{"compound": "an isolated pair of neutral Rh and Ta atoms", "system": "lowest electronic state found, the interaction energy over the bare nuclei's repulsion", "method": "scalar-relativistic r2SCAN", "remark": "not checked against measurements; lacks spin-orbit coupling, which matters here", "screening function at an interatomic distance of 1.1 Å": 0.00304, "screening function at an interatomic distance of 1.2 Å": 0.00197, "screening function at an interatomic distance of 1.3 Å": 0.00123, "screening function at an interatomic distance of 1.4 Å": 0.000721, "screening function at an interatomic distance of 1.5 Å": 0.000375, "screening function at an interatomic distance of 1.6 Å": 0.000143}
{"compound": "a-In–Ga–Zn–O with cation ratio In:Ga:Zn = 1:4:1", "system": "O atom (neighbours Ga at 1.98 Å (which has 5 O), In at 2.10 Å (5 O), Ga at 2.13 Å (4 O), In at 2.15 Å (6 O); 2.5 Å from the defect) at an O vacancy holding two H (charge +1; as H2; the missing O was bonded to 1 In and 2 Ga; nearest metals Ga at 2.1 Å, In at 2.5 Å, Ga at 2.6 Å, Ga at 2.9 Å and Ga at 3.4 Å)", "method": "r2SCAN meta-GGA", "remark": "not checked against measurements; a learned potential made the glass; this form is never the stable one in HSE06", "¹⁷O Fermi contact term [MHz]": -29.8, "smallest-magnitude principal component of the oxygen-17 hyperfine interaction [MHz]": -23.4, "¹⁷O hyperfine principal value (intermediate in magnitude) [MHz]": -23.5, "principal ¹⁷O HFCC (largest in magnitude) [MHz]": -42.5}
{"compound": "gas-phase DEA pathway from Ru(CO)3(PF3) to the fragment anion PF3⁻ and its neutral counterpart Ru(CO)3", "method": "PBE0-D3(BJ)//ωB97X-D3(BJ)", "remark": "not checked against measurements", "0 K thermochemical limit for the reaction [eV]": 1.96}
{"compound": "initially clean TiN(100) surface with O added to a coverage of 1.4 × 10¹⁴ cm⁻²", "system": "recoil ejection of TiO from the surface, 7.891 eV of recoil energy imparted along the outward normal to the entire TiO moiety, attached via 5 Ti–N bonds with its Ti lying 1.66 Å beneath the topmost atom, 0.71 nm² simulation cell, 0 K, single run", "method": "r2SCAN molecular dynamics", "restoring force on the TiO group at t = 167.54 fs [eV/Å]": 0.31}